Calculated properties

Within PBEsol on r²SCAN geometries, F on N's site (in the electrode's outer plane; nearest its centre are F at 0.0 Å, Ti at 2.3 Å and Ti at 2.3 Å) in a stack of metal-insulator-metal stack of monoclinic (010) HfO$_2$ with (001) TiN electrodes (remark: atoms' shifts narrowly missed their lab check; one small model of the interface; the stack has a lower, rebuilt form) is found to have an initial-state Ti 2p binding-energy shift caused by the defect (mean over 4 atoms 2.3 Å from the defect's centre, the lower in value of 2 sorts there) of -0.11 eV, an initial-state Ti 2p binding-energy shift caused by the defect (one atom 2.3 Å from the defect's centre, the higher in value of 2 sorts there) of 0.06 eV, an initial-state O 1s binding-energy shift caused by the defect (one atom 2.8 Å from the defect's centre) of 0.16 eV, an initial-state N 1s binding-energy shift caused by the defect (one atom 2.9 Å from the defect's centre, the lower in value of 2 sorts there) of -0.09 eV, an initial-state N 1s binding-energy shift caused by the defect (one atom 2.9 Å from the defect's centre, the higher in value of 2 sorts there) of -0.02 eV and an initial-state N 1s binding-energy shift caused by the defect (mean over 2 atoms 3.0 Å from the defect's centre, the lower in value of 2 sorts there) of 0.06 eV.
Within PBEsol on r²SCAN geometries, O on N's site (in the electrode's outer plane; nearest its centre are O at 0.0 Å, Ti at 2.0 Å and Ti at 2.2 Å) in a stack of metal-insulator-metal stack (amorphous ZrO$_2$, TiN(001) electrodes, O excess of 5.2 atoms/nm²) (remark: atoms' shifts narrowly missed their lab check; one small model of the interface) is found to have an initial-state Ti 2p binding-energy shift caused by the defect (one atom 2.0 Å from the defect's centre) of 0.11 eV, an initial-state Ti 2p binding-energy shift caused by the defect (mean over 2 atoms 2.2 Å from the defect's centre, the lower in value of 2 sorts there) of 0.08 eV, an initial-state Ti 2p binding-energy shift caused by the defect (one atom 2.2 Å from the defect's centre, the higher in value of 2 sorts there) of 0.19 eV, an initial-state Ti 2p binding-energy shift caused by the defect (one atom 2.3 Å from the defect's centre) of 0.15 eV, an initial-state O 1s binding-energy shift caused by the defect (one atom 2.5 Å from the defect's centre) of 0.01 eV and an initial-state N 1s binding-energy shift caused by the defect (mean over 4 atoms 2.9 Å from the defect's centre) of 0.04 eV.